{"compound": "Ge(100)-2×1 surface saturated with H–Ge–Ge–OH dimers, all oriented the same way within a row", "system": "I atom (in HISi; bonded to Si) of reacted SiH2I2 (split into H3IO2Si (with H2O2 from the slab, with no bond to the surface), H (on Ge) and I (on Ge)), coverage 0.78 × 10¹⁴ cm⁻²", "method": "r2SCAN+rVV10", "remark": "other products may be lower", "I–Si bond length [Å]": 2.47, "perpendicular height above the outermost heavy atom of the adsorbate-free substrate [Å]": 2.6}